First-principles data

magnesium cadmium telluride (MgCd$_2$Te$_3$) in P3m1, #156 by DFT (PBEsol) => calculated lowest direct bandgap 1.043 eV